BiPTe2I2 (Pm) by r2SCAN0 -> computed band gap 1.78 eV
Zr₂HfN (Immm), at the lattice parameters of Zr₂TiN by PBEsol -> electron-phonon coupling constant λ 0.423, electrons' mean free path at 300 K 4.735 nm